Computed values

Crystal	Symmetry	Case	Method	Remark	Result
Hf2Fe2Ir2InGa	P-4m2	at the lattice parameters of Hf2Fe2Ir2AlGa	r²SCAN	-	reflectance (589 nm) 51.48 %; index of refraction at 589 nm 4.389; optical extinction coefficient at a wavelength of 589 nm 2.672; index of refraction at 193 nm 1.882; optical extinction coefficient at a wavelength of 193 nm 2.339
ScInS2	P63/mmc	-	r²SCAN	-	electron effective mass 0.41 m0
TaCo	Pmma	at the lattice parameters of TaIr	r²SCAN	-	near-Fermi-level density of states (DOS, window half-width ≈ 0.4 eV) 1.060 states/eV per atom
Co2Cu4Al	C2/m	-3% biaxial strain in (001), no Poisson relaxation	PBEsol+DMFT	-	largest paramagnetic-state d-shell local moment at long times 0.354 μB; instantaneous d-shell moment (maximum over sites) 1.428 μB; quasiparticle mass enhancement 1/Z 1.502
Nb7W6O30	P3	-	r²SCAN	without LO-TO splitting	highest Γ-point phonon frequency 953 cm^-1
perovskite YCrO3	-	uniaxial strain ε = -0.8% along [100]	r2SCAN+rVV10	not the ground state	calculated band gap 2.06 eV
Fe3Co4Si2	P-3m1	-	DFT-LDA	-	calculated band gap 0.00 eV
CrCo2Te4	C2/m	-	v2-sregTM	-	net magnetization 0.59 μB per atom